{"compound": "the reaction CO2* → CO* + O* on Rh(211) precovered with 15.0 O per nm²", "system": "1.07 nm² cell", "method": "RPBE//rev-vdW-DF2", "remark": "the barrier may be too high, as the path starts above the reactants' lowest state; the layer rearranges into a higher form than its reference, and a lower one may exist; the search may have missed a lower arrangement of the layer", "ETS relative to the gas-phase reactant [eV]": 3.30}
{"compound": "c-In₂O₃", "system": "Mn interstitial migration, path: the lowest for long-range travel, charge +2", "method": "PBEsol", "remark": "the supercell may bias an open shell's anisotropy; not checked against measurements", "lowest principal value of the migration dipole tensor, P_saddle − ⟨P_ground⟩ with the ground state averaged over its orientations (positive when it dilates the lattice) [eV]": -0.1, "intermediate principal value of the saddle-point elastic dipole tensor relative to the orientation-averaged ground state (positive = expansive) [eV]": 7.7, "largest principal value of the saddle-point elastic dipole tensor relative to the orientationally averaged ground-state dipole tensor (positive for lattice expansion) [eV]": 9.9}
{"compound": "gas-phase reaction In(NEtMe) → InH + MeN=CHMe", "method": "transition-state theory on PBE0-D3(BJ)", "remark": "not checked against measurements; the saddle lies below the separated products", "base-10 logarithm of the high-pressure limiting rate constant (in s⁻¹) at 200 °C": 0.2, "base-10 logarithm of the high-pressure limiting rate constant (in s⁻¹) at 300 °C": 2.6, "base-10 logarithm of the high-pressure limiting rate constant (in s⁻¹) at 400 °C": 4.3}
{"compound": "overall reaction MoI₄ (g) + 2H₂ (g) → Mo (s) + 4HI (g)", "method": "RPBE//rev-vdW-DF2", "remark": "this method missed its lab check, putting depositions too far uphill", "ΔE_elec of reaction [eV]": 1.13, "reaction free energy at 200 °C with each gas at 1 bar [eV]": 0.39, "reaction free energy at 300 °C with each gas at 1 bar [eV]": 0.26, "reaction free energy at 400 °C with each gas at 1 bar [eV]": 0.13}
{"compound": "AlAs (aluminum arsenide)", "system": "C_As, minimum-energy configuration at every charge state", "method": "HSE06", "remark": "not checked against measurements", "elastic dipole P at charge -1, Fermi level at the valence band maximum, with Pij = P δij (positive for expansion of the host) [eV]": -13.8}
{"compound": "HSCH⁺ + H dissociation pathway of isolated CH₂SH⁺", "system": "parent molecule: sulfanylmethyl radical", "method": "ωB97M-V//ωB97X-D3(BJ)", "remark": "not checked against measurements", "0 K dissociation energy [eV]": 4.87}
{"compound": "gaseous AlH(NEt2)", "system": "name: (diethylamido)hydridoaluminium", "method": "ωB97M-V without VV10//ωB97X-D3(BJ)", "dipole moment [D]": 1.31}
{"compound": "Cl atom elimination from AsOCl upon gas-phase electron capture to leave the AsO⁻ anion", "method": "r²SCAN-D4//ωB97X-D3(BJ)", "remark": "not checked against measurements", "0 K thermochemical limit for the reaction [eV]": 2.07}
{"compound": "HF-dosed m-HfO₂(1̄11), initially clean, at an uptake of 10.7 HF nm⁻²", "system": "1.31 nm² slab cell", "method": "rev-vdW-DF2//r²SCAN+rVV10", "remark": "a rebuilt layer, which a real surface needn't reach", "vacuum-level shift ΔE_vac from the unmodified surface, with the slab-interior potential as reference [eV]": 0.45}
{"compound": "bare TiN(100)", "system": "reaction Ru(tmm)(CO)3 → Ru(tmm)(CO)2* + CO* (Ru(tmm)(CO)3 = tricarbonyl(trimethylenemethane)ruthenium) at a full inhibitor layer of butyltrihydroxysilane (bound by Si(nBu)(OH)3 → SiC4H11O3* + ½ H2; 5.6 per nm²), 1.78 nm² cell", "method": "r²SCAN+rVV10", "remark": "not checked against measurements; a surface atom is drawn up, over an unknown barrier; from a constrained structure, not a true saddle; its electronic state is in doubt", "activation energy from the adsorbed state [eV]": 9.85}
{"compound": "gas-phase reaction Ti(nPr)Cl3 → TiHCl3 + propene", "method": "CCSD(T)//PBE0-D3(BJ)", "remark": "not checked against measurements", "ΔrH(298 K) [kJ mol⁻¹]": 140.5}
{"compound": "TlCu₆S₄ (thallium copper sulfide)", "space_group": "I4/mmm", "system": "r2SCAN-relaxed structure", "method": "HSE06", "specific Sharvin conductance, (001) plane [×10¹⁵ S/m²]": 0.0884, "specific Sharvin conductance, (100) plane [×10¹⁵ S/m²]": 0.251, "specific Sharvin conductance, (110) plane [×10¹⁵ S/m²]": 0.220, "specific Sharvin conductance, (101) plane [×10¹⁵ S/m²]": 0.249, "specific Sharvin conductance, (111) plane [×10¹⁵ S/m²]": 0.219}